Crystal  Symmetry  System  Theory  Enthalpy relative to the P21/c phase [meV per atom]
fluorite TiO2  Fm-3m  at 7.5 GPa  LDA  209.1